Simulation summary

[r2SCAN+rVV10] La4BiSb2P (P2/m): colour CIELAB (L*) = 65, colour CIELAB (a*) = 0.00, colour CIELAB (b*) = -5, colour CIELAB (C*) = 5